Simulation summary

We ran RPBE on r²SCAN+rVV10 geometries on a shorted FeCAP made of (001)-oriented Pca21 Hf0.5Zr0.5O2 and W(110) electrodes (8 cation planes thick, ordered alloy, bcc W strained to fit the film, abrupt single-domain model, polarization counted from cubic fluorite, with Y in place of all the outermost cations and 1/2 O removed for each outermost cation at its top interface, polarized away from the top interface) (remark: not checked against measurements) and found that its n-type Schottky barrier shift at the top interface with respect to the stoichiometric case is 0.93 eV.

When the Pt(111)/w-Al0.67Sc0.33N(0001)/Pt(111) capacitor in short circuit (8 cation planes thick, ordered alloy with zigzag chains of the rarer cation, fcc Pt strained to fit the film, abrupt single-domain model, with 1/3 N added for each outermost cation at its top interface, polarized toward the top interface) is calculated with TASK on r²SCAN+rVV10 geometries (remark: not checked against measurements), the n-type Schottky barrier shift at the top interface with respect to the stoichiometric case is -0.07 eV.

When a shorted FeCAP made of (001)-oriented Pca21 Hf0.5Zr0.5O2 and Mo(110) electrodes (8 cation planes thick, ordered alloy, bcc Mo strained to fit the film, abrupt single-domain model, polarization counted from cubic fluorite, with 1/2 O removed for each outermost cation at its top interface, polarized away from the top interface) is calculated with r²SCAN+rVV10 (remark: not checked against measurements), the n-type Schottky barrier shift at the top interface with respect to the stoichiometric case is -0.14 eV.

When the Mo(110)/w-Al0.67Sc0.33N(0001)/Mo(110) capacitor in short circuit (8 cation planes thick, ordered alloy with zigzag chains of the rarer cation, bcc Mo strained to fit the film, abrupt single-domain model, with 1 N added for each outermost cation at its top interface, polarized toward the top interface) is calculated with RPBE on r²SCAN+rVV10 geometries (remark: not checked against measurements), the n-type Schottky barrier shift at the top interface with respect to the stoichiometric case is 0.58 eV.

When a (001)-oriented SrRuO3/P4mm-BaTiO3/SrRuO3 heterostructure with SrO-terminated electrodes under short-circuit boundary conditions (17 cation planes thick, ending in TiO2, cubic perovskite SrRuO3 strained to fit the film, abrupt single-domain model, with Al in place of all the outermost cations at its top interface, polarized toward the top interface) is calculated with TASK on r²SCAN+rVV10 geometries (remark: not checked against measurements; sensitive to spin), the n-type Schottky barrier shift at the top interface with respect to the stoichiometric case is 1.14 eV.

When a shorted FeCAP made of (111)-oriented Pca21 Hf0.5Zr0.5O2 and Ru(0001) electrodes (6 cation planes thick, ordered alloy, hcp Ru strained to fit the film, abrupt single-domain model, polarization counted from cubic fluorite, with Ta in place of all the outermost cations and 1/2 O added for each outermost cation at its top interface, polarized toward the top interface) is calculated with LDA on r²SCAN+rVV10 geometries (remark: not checked against measurements; the film became distorted at an interface), the n-type Schottky barrier shift at the top interface with respect to the stoichiometric case is -0.61 eV.

We ran PBEsol on r²SCAN+rVV10 geometries on the Al(111)/w-Al0.67Sc0.33N(0001)/Al(111) capacitor in short circuit (8 cation planes thick, ordered alloy with zigzag chains of the rarer cation, fcc Al strained to fit the film, abrupt single-domain model, with 1 N removed and 1 O added for each outermost cation at its top interface, polarized away from the top interface) (remark: not checked against measurements; an electrode reconstructed in the reference capacitor) and found that its n-type Schottky barrier shift at the top interface with respect to the stoichiometric case is -0.34 eV.

We ran RPBE on r²SCAN+rVV10 geometries on a shorted capacitor of polar (Pca21) Hf0.5Zr0.5O2 (001) between Ti-ended TiN(111) electrodes (8 cation planes thick, ordered alloy, rock-salt TiN strained to fit the film, abrupt single-domain model, polarization counted from cubic fluorite, with 1/6 O added for each outermost cation at its top interface, polarized away from the top interface) (remark: not checked against measurements; the film became distorted at an interface; the reference film became distorted at an interface) and found that its n-type Schottky barrier shift at the top interface with respect to the stoichiometric case is -0.05 eV.